First-principles data

- WMoSi₂ [P4mm, no. 99]: r²SCAN density of states within about 0.4 eV of the Fermi energy 0.307 states/eV per atom